First-principles data

Q: What does r2SCAN+rVV10 on rev-vdW-DF2 geometries give for an ordered monolayer of the carboxylic acid C7H5F9O2 (R-COOH → RCOO* + ½ H2, R = 1H,1H,2H,2H-perfluorohexyl) on clean Pt(111) (remark: this kind of calculation missed its lab check)?
A: The grafting density σ with minimum energy per molecule (σ = 2.5, 3 or 3.75) is 2.50 molecules/nm².

Q: What does BEEF-vdW on rev-vdW-DF2 geometries give for an ordered monolayer of the sulfonic acid C4H10O3S (R-SO3H → RSO3* + H*, R = butyl, H* on a surface anion) on bare rutile SnO2(110) (remark: this kind of calculation missed its lab check; sensitive to the slab's thickness; at one density or more, not every molecule is bonded to the surface)?
A: The grafting density σ with minimum energy per molecule (σ = 2.33, 3.11 or 4.66) is 2.33 molecules/nm².

Q: What does optB88-vdW on rev-vdW-DF2 geometries give for an ordered monolayer of the carboxylic acid C12H24O2 (R-COOH → RCOO* + H*, R = undecyl, H* on a surface anion) on rutile TiO2, clean (110) surface (remark: this kind of calculation missed its lab check; sensitive to the slab's thickness; at one density or more, not every molecule is bonded to the surface; at one density or more, protons moved, so the layer isn't quite the equation's product)?
A: The grafting density σ with minimum energy per molecule (σ = 2.61, 3.49 or 5.23) is 2.61 molecules/nm².

Q: What does BEEF-vdW on rev-vdW-DF2 geometries give for an ordered monolayer of the alkyne C12H5F17 (Ge-H* + R-C≡CH → Ge-CH=CHR*, R = 1H,1H,2H,2H-perfluorodecyl) on H-passivated Ge(111) surface with one H per top-layer Ge (remark: this kind of calculation missed its lab check)?
A: The grafting density σ with minimum energy per molecule (σ = 2.41, 2.89 or 3.61) is 2.89 molecules/nm².

Q: What does BEEF-vdW on rev-vdW-DF2 geometries give for an ordered monolayer of the amine C8H19N (R-NH2 → RNH2*, R = octyl) on clean Ta(110) (remark: this kind of calculation missed its lab check)?
A: The grafting density σ with minimum energy per molecule (σ = 3.72, 4.35 or 5.21) is 4.35 molecules/nm².

Task: estimate the r2SCAN+rVV10 on rev-vdW-DF2 geometries result for an ordered monolayer of the silanetriol C6H3F5O3Si (O-H* + R-Si(OH)3 → O-Si(OH)2R* + H2O, R = pentafluorophenyl) on OH-terminated α-Al2O3(0001) with a bridging OH density of 15.3 nm⁻² (remark: this kind of calculation missed its lab check; the silanes aren't cross-linked).
Answer: energetically most favourable coverage on a per-molecule basis, of 2.56 and 3.41 2.56 molecules/nm²

Q: What does BEEF-vdW on rev-vdW-DF2 geometries give for an ordered monolayer of the carboxylic acid C7H5F9O2 (R-COOH → RCOO* + ½ H2, R = 1H,1H,2H,2H-perfluorohexyl) on clean Co(0001) (remark: this kind of calculation missed its lab check)?
A: The grafting density σ with minimum energy per molecule (σ = 2.72, 3.17 or 3.81) is 3.17 molecules/nm².

Q: What does BEEF-vdW on rev-vdW-DF2 geometries give for an ordered monolayer of the amine C18H39N (R-NH2 → RNH2*, R = octadecyl) on clean β-Ga2O3(010) slab (remark: this kind of calculation missed its lab check; at one density or more, includes a rearrangement of the surface)?
A: The grafting density σ with minimum energy per molecule (σ = 1.46, 2.91 or 4.37) is 1.46 molecules/nm².

Q: What does r2SCAN+rVV10 on rev-vdW-DF2 geometries give for an ordered monolayer of the sulfonic acid C4H10O3S (R-SO3H → RSO3* + ½ H2, R = butyl) on bare Rh(111) (remark: this kind of calculation missed its lab check)?
A: The grafting density σ with minimum energy per molecule (σ = 3.22, 4.02 or 4.6) is 3.22 molecules/nm².

Task: estimate the optB88-vdW on rev-vdW-DF2 geometries result for an ordered monolayer of the sulfonic acid C8H18O3S (R-SO3H → RSO3* + H*, R = octyl, H* on a surface anion) on unmodified AlN (10-10) surface (remark: this kind of calculation missed its lab check).
Answer: grafting density σ with minimum energy per molecule (σ = 2.59, 3.24 or 4.32) 3.24 molecules/nm²

Q: What does BEEF-vdW on rev-vdW-DF2 geometries give for an ordered monolayer of the phosphonic acid C11H23O3P (R-PO(OH)2 → RPO3H* + ½ H2, R = undec-10-enyl) on unmodified RuAl (110) surface (remark: this kind of calculation missed its lab check; r2SCAN+rVV10's magnetism here may be an artefact)?
A: The energetically most favourable coverage on a per-molecule basis, of 3.19 and 3.99 is 3.19 molecules/nm².

Task: estimate the BEEF-vdW on rev-vdW-DF2 geometries result for an ordered monolayer of the phosphonic acid C7H9O3P (R-PO(OH)2 → RPO3H* + ½ H2, R = benzyl) on clean Ir(111) (remark: this kind of calculation missed its lab check).
Answer: grafting density σ with minimum energy per molecule (σ = 3.93, 4.49 or 5.24) 3.93 molecules/nm²

Q: What does optB88-vdW on rev-vdW-DF2 geometries give for an ordered monolayer of the aminosilane C12H29NSi (O-H* + R-SiMe2(NMe2) → O-SiMe2R* + HNMe2, R = octyl) on hydroxylated wurtzite ZnO(0001), with 5.6 bridging OH per nm² (remark: this kind of calculation missed its lab check; the polar slab has an unscreened field)?
A: The energetically most favourable coverage on a per-molecule basis, of 2.22 and 2.77 is 2.77 molecules/nm².

Task: estimate the rev-vdW-DF2 result for an ordered monolayer of the thiol C6HF5S (R-SH → RS* + ½ H2, R = pentafluorophenyl) on unmodified NiAl (110) surface (remark: this kind of calculation missed its lab check).
Answer: grafting density σ with minimum energy per molecule (σ = 2.89, 3.46 or 4.33) 2.89 molecules/nm²

Task: estimate the optB88-vdW on rev-vdW-DF2 geometries result for an ordered monolayer of the amine C6H7N (R-NH2 → RNH2*, R = phenyl) on clean Ti(0001) (remark: this kind of calculation missed its lab check; r2SCAN+rVV10's magnetism here may be an artefact; at one density or more, not every molecule is bonded to the surface; at one density or more, a ring has leant over, and binds through its carbons; at one density or more, without spin, though the layer may be magnetic).
Answer: grafting density σ with minimum energy per molecule (σ = 3.37, 3.85 or 4.49) 3.37 molecules/nm²